Compound & Space group & Case & Method & Remark & Surface energy [J/m²] \\
\hline
delta-tantalum nitride(211) surface & - & - & r2SCAN meta-GGA & perhaps lowered by a distortion & 1.40 \\
tetragonal NaLa$_2$CuGa$_2$Ta$_2$O$_{12}$(112) surface & P4$_2$/n, #86 & - & r2SCAN meta-GGA & may be polar & 1.21 \\
triclinic PbHg$_3$CdZn$_4$Sn$_3$O$_{16}$(001) surface & P1, #1 & - & r2SCAN meta-GGA & - & 0.76 \\
orthorhombic PaNi$_2$OsBe$_2$(041) surface & Cmmm, #65 & non-spin-polarized & r2SCAN meta-GGA & - & 2.41 \\
orthorhombic Pd$_3$P(121) surface & Pnma, #62 & - & r2SCAN meta-GGA & perhaps lowered by a distortion & 1.30 \\
T2-Ta5SiB2 & I4/mcm & (112) surface & r2SCAN meta-GGA & - & 3.17 \\
monoclinic ordered In$_{0.8}$Ga$_{0.2}$N(10-1) surface & P2$_1$, #4 & - & r2SCAN meta-GGA & - & 1.60 \\
cubic Er$_4$Ir$_7$Ga$_6$(211) surface & Im-3m, #229 & - & r2SCAN meta-GGA & - & 1.71 \\
orthorhombic Lu$_2$Nb$_4$Ga$_3$C$_3$(310) surface & Cmcm, #63 & - & r2SCAN meta-GGA & - & 1.87 \\
ScHf3N4 & Pm-3m & (100) surface & r2SCAN meta-GGA & - & 1.62 \\
trigonal CsRb$_2$YNb$_2$O$_8$(0001) surface & P-3m1, #164 & - & r2SCAN meta-GGA & may be polar & 0.73 \\
cubic Hf$_3$TaN(100) surface & Pm-3m, #221 & - & r2SCAN meta-GGA & - & 1.99 \\
orthorhombic Pd$_4$InSn(010) surface & Pmc2$_1$, #26 & - & r2SCAN meta-GGA & - & 1.35 \\
orthorhombic TiRu$_6$Si$_5$(001) surface & Cmmm, #65 & - & r2SCAN meta-GGA & - & 2.10 \\
hexagonal Ta$_3$CoB$_5$(10-11) surface & P-62c, #190 & non-spin-polarized & r2SCAN meta-GGA & - & 3.22 \\
Zr3P & I-4 & (231) surface & r2SCAN meta-GGA & - & 1.86 \\
orthorhombic ZnIn$_2$SnN$_4$(210) surface & Pmn2$_1$, #31 & - & r2SCAN meta-GGA & - & 1.49 \\
L10 CoNi(001) surface & P4/mmm, #123 & - & r2SCAN meta-GGA & - & 2.66 \\
Hf6CoSb2 & P-62m & (21-30) surface, no spin & r2SCAN meta-GGA & - & 1.75 \\
Sr3Sc2O6 & I4/mmm & (101) surface & r2SCAN meta-GGA & - & 0.85 \\
BeGa2SnP4 & I-42m & (110) surface & r2SCAN meta-GGA & - & 0.96 \\
tetragonal MnFe$_4$CoRh$_2$(114) surface & P4/nmm, #129 & - & r2SCAN meta-GGA & - & 2.31 \\
orthorhombic Ti$_3$P(301) surface & Pnma, #62 & - & DFT (PBEsol) & - & 2.28 \\
tetragonal MgZnBe$_6$O$_8$(116) surface & I-4m2, #119 & - & r2SCAN meta-GGA & - & 1.72 \\
trigonal CsK$_2$LuNb$_2$O$_8$(01-11) surface & P-3, #147 & - & r2SCAN meta-GGA & - & 0.51 \\
Tc4N & P2/m & (101) surface & r2SCAN meta-GGA & - & 2.29 \\
orthorhombic HgCd$_2$ZnS$_4$(100) surface & Pmn2$_1$, #31 & - & r2SCAN meta-GGA & - & 0.38 \\
monoclinic TaNb$_6$W$_3$(10-1) surface & P2$_1$/m, #11 & - & r2SCAN meta-GGA & - & 2.71 \\
YMgPt & P-62m & (0001) surface & r2SCAN meta-GGA & - & 1.21 \\
cubic Sc$_3$MgN(210) surface & Pm-3m, #221 & - & r2SCAN meta-GGA & - & 1.63 \\
tetragonal Ca$_2$HfZrO$_6$(001) surface & P4$_2$/n, #86 & - & r2SCAN meta-GGA & perhaps lowered by a distortion & 1.86 \\
hexagonal Pt$_3$In$_2$Sn(0001) surface & P6/mmm, #191 & - & r2SCAN meta-GGA & - & 0.77 \\